DFT results

formula, symmetry, method, remark, result
BeI4Na2, #227, HSE, -, calculated electronic band gap 3.99 eV
ordered BiI2.5Cl0.5, #8, r2SCAN with spin-orbit coupling, -, spin splitting at the top of the valence band with the r2SCAN meta-GGA 23 meV; r2SCAN-calculated Rashba SOC parameter α of the VB edge 0.21 eV Å; proportion of spin along one axis at the top of the valence band (r2SCAN meta-GGA) 56 %; overall uniaxial spin fraction at the valence band maximum in r²SCAN 56 %; r2SCAN spin splitting at the conduction band minimum 1 meV
SrNi4Ga, P-6m2, GGA-PBEsol, -, electron-phonon resistivity at 300 K along the direction of highest conductivity 20.08 micro-ohm cm; ratio of the largest to the smallest principal resistivity 1.46; phonon-limited electrical resistivity at 77 K from the Ziman formula 3.78 micro-ohm cm; temperature coefficient of resistivity (TCR) due to electron-phonon scattering at 300 K 0.365 % per K; Drude transport lifetime τtr at T = 300 K 19.8 fs; ħω_p (PBEsol) 3.12 eV
Ag2InTaTe4, #121, r2SCAN+rVV10, -, magnetic moment 0.00 Bohr magnetons per atom
DyLiO6Ti2, #31, r²SCAN, 4f levels left out, calculated min. direct gap 3.44 eV
Sn2TeBr2, P-3m1, r²SCAN, -, ε_inf 9.52
BSiV, #63, GGA-PBEsol, -, electrical resistivity of a square nanowire 8 nm wide at 300 K 22.5 micro-ohm cm
Li2MgZrF8, I-4, LDA, -, average volume per atom 9.9 Å3/atom